Simulation summary

Sr2PdGa3 (P-6m2), neutral Ga-on-Pd antisite defect (Ga_Pd), 24-atom cell, from the pure elements; PBEsol; formation energy 0.4 eV
Cu3AlTe4 (I-42m); PBEsol; V/N 26 A^3/atom
Cs2Sb (010) (Pnma), 9.5 Å film; r²SCAN; WF 1.6 eV
AcBr2I (Cmcm), neutral native Br interstitial (Br_i), 24-atom cell; r2SCAN+D3(BJ); largest displacement of a host atom 0.830 angstrom
L12 Ni3Fe, substitutional Ti impurity at the Ni site (Ti_Ni), 1 in 24; PBEsol (remark: doubtful); a-axis lattice constant 3.503 angstrom; mean dopant-site bond length (CN = 12) 2.514 angstrom; change in cell volume per atom 1.209 %
KLi2Sb, (010)-cut slab, about 14 Å thick (on the ordered crystal's own axes), with In for the outermost Li; LDA; CBM depth below vacuum 3.7 eV
Mg6GaSn (P4/mmm); MS0; DOS within ~0.4 eV of EF 0.368 states/eV per atom
Nb2WRuO8 (010) (Cmmm), 10.3 Å film; HSE06; theoretical band gap 0.0 eV
In5PAs4 (I4/mmm), (100) surface, 7.9 Å film; r²SCAN; WF 4.9 eV
NiS2 (P21/c), 2D form, 2 layers; HSE06; theoretical Eg^dir 2.134 eV
Mg2Zn3S5 (C2); r2SCANh; theoretical band gap 3.9 eV
ZrTiPdIn (110) (P4mm), 10.6 Å film; rev-vdW-DF2; WF 4.2 eV
SrSc2O4 (Cmcm), substitutional Pb impurity at the Sc site (Pb_Sc), 1 in 12; r2SCAN+rVV10; total spin moment per cell 1 μ_B; largest atomic spin magnetic moment 0.187 μ_B
Y2IrNi (P4/mmm), substitutional Fe impurity at the Ni site (Fe_Ni), 1 in 8; PBEsol; DOS within ~0.4 eV of EF 0.595 states/eV per atom; spin polarisation near the Fermi level -11.55 %; largest atomic spin magnetic moment 1.395 μ_B
In3Al2AsSb4 (C2), (100) surface, 14.9 Å film; r²SCAN; valence band maximum below the vacuum level 4.9 eV
Pd6CuIn5 (C2/m), neutral Cu-on-In antisite defect (Cu_In) (site 1 of 3), 24-atom cell; HSE06; DOS within ~0.4 eV of EF 0.298 states/eV per atom
Be3CdZn3S7 (R3m), neutral Zn-on-Be antisite defect (Zn_Be) (site 1 of 3), 42-atom cell, from the pure elements; BEEF-vdW (remark: doubtful: it includes the strain energy of another functional's geometry); formation energy 0.3 eV
LiSr4B3N6 (Im-3m), neutral Sr vacancy (V_Sr), 28-atom cell; PBEsol (remark: doubtful: the moment doesn't fit the electron count, so bands are partly filled on this k-mesh); total spin moment per cell 1.333 μ_B; largest atomic spin magnetic moment 0.068 μ_B
AgCrTiS4 (P2/m), neutral native Cr interstitial (Cr_i), 28-atom cell; PBEsol (remark: doubtful: the moment doesn't fit the electron count, so bands are partly filled on this k-mesh); total spin moment per cell 14.18 μ_B; largest atomic spin magnetic moment 3.190 μ_B
HfS3 (P21/m), substitutional Ru impurity at the S site (Ru_S) (site 2 of 3), 16.7% Ru; r2SCAN+rVV10 (remark: doubtful: the cells may differ in a second way, such as a distortion that only some of them made, so their differences needn't come from the stated change); mean shortest interatomic distance from the doping site 2.267 angstrom
V2MoS6 (C2/m), 2D form, 1 layer; r2SCAN+D3(BJ); DOS within ~0.2 eV of EF 0.380 states/eV per atom
Mg3Cd2HgTe6 (P3m1), neutral Cd-on-Mg antisite defect (Cd_Mg) (site 3 of 3), 48-atom cell, from the pure elements; AM05 (remark: doubtful: it includes the strain energy of another functional's geometry); formation energy 0.8 eV
Na4SeS3 (P3m1); HSE06; V/N 23 A^3/atom
Rh5PtAl6 (C2/m), Pb substituting for Al (next to 6 Al, 2 Pt and 6 Rh), 1 in 18; LDA (remark: doubtful: it includes the strain energy of another functional's geometry); ΔE_sub 3.5 eV
BaH4O2Br2 (C2/c), (001) surface, 15.2 Å film; r²SCAN; valence band maximum below the vacuum level 6.8 eV
TiNbMo6 (Amm2), neutral Ti-on-Nb antisite defect (Ti_Nb), 32-atom cell, from the pure elements; HSE06 (remark: doubtful: it includes the strain energy of another functional's geometry); formation energy 0.2 eV
Ca6ZnAl (C2/m); r²SCAN; DOS within ~0.4 eV of EF 0.774 states/eV per atom
MgZr2N3 (Pnma), Sn substituting for Mg, 1 in 8; r2SCAN+rVV10; DOS within ~0.4 eV of EF 0.172 states/eV per atom
Ru2Ir3Co2 (001) (C2/m), 15.6 Å film; r²SCAN; WF 5.4 eV
RbNaPb2As2 (P3m1), (11-20) surface, 4.3 Å film; PBEsol; CBM depth below vacuum 2.2 eV
SrLaSi4 (I-4m2), neutral native Sr interstitial (Sr_i), 30-atom cell, from the pure elements; PBEsol; formation energy 4.6 eV
V11Ir (C2/m), neutral vanadium vacancy (Vac_V) (site 2 of 5), 24-atom cell; r²SCAN; mean radial displacement of the defect's first coordination shell (positive outward) -0.035 angstrom; largest displacement of a host atom 0.145 angstrom